Crystal	Space group	Method	Result
Ni3IrGe4	Pm	DFT-r2SCAN	electrons per atom (filled shells, Ge 4p) 2.8; band centre from the Fermi level (filled shells, Ge 4p) -4.15 eV
Tl3PuSb2Se6	C2/m	r2SCAN+rVV10	electrons per atom (filled shells, Sb 5s) 1.9; band centre from the valence band top (filled shells, Sb 5s) -8.20 eV; electrons per atom (filled shells, Sb 5p) 2.4; electrons per atom (filled shells, Se 4p) 4.5; band centre from the valence band top (filled shells, Se 4p) -2.57 eV
Ir2CuSn4	R-3m	DFT-r2SCAN	electrons per atom (filled shells, Sn 5p) 2.5; band centre from the Fermi level (filled shells, Sn 5p) -3.64 eV
BaIrIn3	I4mm	DFT-r2SCAN	electrons per atom (filled shells, Ba 5p) 5.9; band centre from the Fermi level (filled shells, Ba 5p) -13.56 eV; electrons per atom (filled shells, Ir 5d) 8.3; band centre from the Fermi level (filled shells, Ir 5d) -1.96 eV; electrons per atom (filled shells, In 5s) 1.3; band centre from the Fermi level (filled shells, In 5s) -5.38 eV
LaCuOSe	P4/nmm	DFT-r2SCAN	electrons per atom (filled shells, La 5d) 1.3; band centre from the valence band top (filled shells, La 5d) -4.03 eV; electrons per atom (filled shells, La 4f) 0.2; band centre from the valence band top (filled shells, La 4f) -3.06 eV; electrons per atom (filled shells, Cu 3d) 9.8; band centre from the valence band top (filled shells, Cu 3d) -2.09 eV
Y2NiGeO6	P21/c	r2SCAN+U	electrons per atom (filled shells, Y 4d) 1.2; band centre from the valence band top (filled shells, Y 4d) -3.04 eV; electrons per atom (filled shells, Ni 3d) 8.2; band centre from the valence band top (filled shells, Ni 3d) -2.61 eV; electrons per atom (filled shells, Ge 4s) 0.6; band centre from the valence band top (filled shells, Ge 4s) -7.64 eV
CrCoGe	P63/mmc	DFT-r2SCAN	electrons per atom (filled shells, Ge 4p) 3.1; band centre from the Fermi level (filled shells, Ge 4p) -4.33 eV
Y2PdZn5	Cmcm	DFT-r2SCAN	electrons per atom (filled shells, Y 4d) 2.4; band centre from the Fermi level (filled shells, Y 4d) -2.09 eV; electrons per atom (filled shells, Pd 4d) 9.4; band centre from the Fermi level (filled shells, Pd 4d) -3.19 eV; electrons per atom (filled shells, Zn 3d) 10; band centre from the Fermi level (filled shells, Zn 3d) -7.43 eV
Sc2HfNb3N6	C2/m	DFT-r2SCAN	electrons per atom (filled shells, Sc 3d) 1.6; band centre from the Fermi level (filled shells, Sc 3d) -4.64 eV; electrons per atom (filled shells, Hf 5d) 2.2; band centre from the Fermi level (filled shells, Hf 5d) -5.26 eV; electrons per atom (filled shells, Nb 4d) 3.5; band centre from the Fermi level (filled shells, Nb 4d) -4.05 eV
Pd6AgAu	P4/mmm	DFT-r2SCAN	electrons per atom (filled shells, Pd 4d) 9.3; band centre from the Fermi level (filled shells, Pd 4d) -2.25 eV; electrons per atom (filled shells, Ag 4d) 9.8; band centre from the Fermi level (filled shells, Ag 4d) -4.16 eV; electrons per atom (filled shells, Au 5d) 9.7; band centre from the Fermi level (filled shells, Au 5d) -3.97 eV
Ti2MnCu	P4/mmm	DFT-r2SCAN	electrons per atom (filled shells, Ti 3d) 2.9; band centre from the Fermi level (filled shells, Ti 3d) -1.96 eV; electrons per atom (filled shells, Mn 3d) 6.0; band centre from the Fermi level (filled shells, Mn 3d) -1.62 eV; electrons per atom (filled shells, Cu 3d) 9.6; band centre from the Fermi level (filled shells, Cu 3d) -3.62 eV
Np6PuO12	P-1	r2SCAN+U	electrons per atom (filled shells, Np 6d) 1.3; band centre from the Fermi level (filled shells, Np 6d) -5.12 eV; electrons per atom (filled shells, Np 5f) 3.9; band centre from the Fermi level (filled shells, Np 5f) -1.33 eV; electrons per atom (filled shells, Pu 6d) 1.2; band centre from the Fermi level (filled shells, Pu 6d) -4.97 eV